Computed values

| formula | space group | functional | result |
|---|---|---|---|
| MgPtCuAu | Pmmm | DFT-r2SCAN | N(E_F) 0.19 per eV per atom |
| AgZn6Ga8 | R-3 | DFT-r2SCAN | V/N 17.0 Å³/atom |